{"compound": "Cu4ZrS4", "space_group": "I-42m", "method": "r²SCAN", "remark": "signs depend on the cell's orientation", "d14 [pC/N]": -1.1, "d36 [pC/N]": -3.3}
{"compound": "ZnAlCrS4", "space_group": "Imma", "method": "HSE", "optical permittivity ε_opt": 6.52, "RI": 2.55, "birefringence δ": 0.094, "below-gap reflectance": 0.191, "electronic polarizability [Å³ per formula unit]": 19.4}
{"compound": "Sr2SiTe2S2", "space_group": "P21/m", "method": "r2SCAN+rVV10 and r2SCAN", "averaged LO-phonon energy E_LO [meV]": 20}
{"compound": "ordered CdGe0.5Si0.5As2", "space_group": "I-4", "system": "calculated at 600 K", "method": "r2SCAN+rVV10", "frequency at which the normalised accumulated lattice thermal conductivity reaches 50% [cm-1]": 29, "frequency at which the normalised accumulated lattice thermal conductivity reaches 90% [cm-1]": 87}